Within r2SCAN, Rb3Cl2 (R-3m) (wavelength: 532, thickness: 10) is found to have a contrast of the reflectance between polarisations at 532 nm of 84 points.